First-principles data

orthorhombic ZnGeN2 [Pna21] (-1% uniaxial strain along [001]) was studied in HSE06, where its calculated smallest direct gap equals 3.338 eV. Experimentally, unstrained ZnGeN2 (Pna21) has a band gap of 3.2 eV.